Calculated properties

At the DFT-LDA level, orthorhombic Ge1 O4 Pb1 Sr2 [Pmm2] (remark: doubtful: it includes the strain energy of another functional's geometry) shows an excess enthalpy over a mechanical mixture of Pmmn SrGeO2 and Pmmn SrPbO2 of 0.365 meV/atom.